Calculated properties

SiC:P ([P] = 1×10¹⁶ cm⁻³, ε = +0.6%) was studied in effective-mass theory with HSE06 parameters and dopant level (remark: the next with an even envelope), where its splitting to the next level equals 31.8 meV. triclinic RuSi4P4 (P1, #1) (start: r²SCAN) was studied in G0W0@r2SCAN, where its least direct gap by G0W0 from r2SCAN equals 2.40 eV and its excess of the least direct gap over the band gap by G0W0 from r2SCAN equals 0.43 eV. 2H-Al2GaInN4 (thickness 8 µm, doping 2e15 cm⁻³) was studied in PBE bands corrected to HSE06 with PBE electron-phonon scattering, in an energy-diffusion equation, where its field at which electrons ionise 10⁴ times per cm equals 3.96 MV/cm. Within DFT-r2SCAN, trigonal hafnium cadmium boride (HfCd2B) (P-3m1, #164) is found to have a formation energy of -0.42 eV per atom.